crystal, space group, method, average Y nearest-neighbor distance [Å], average Lu nearest-neighbor distance [Å]
Lu3 O3 S3 Y1, Pm, DFT-PBEsol, 2.234, 2.215